Simulation summary

| Crystal | System | Functional | Remark | Energy relative to 0.667 rutile TiO2 + 0.333 rutile GeO2 [meV per formula unit] |
|---|---|---|---|---|
| rutile (101) TiO2/GeO2 SL | 2/1 cation-layer stacking, stress-free | GGA-PBEsol | not checked against measurements | 60.8 |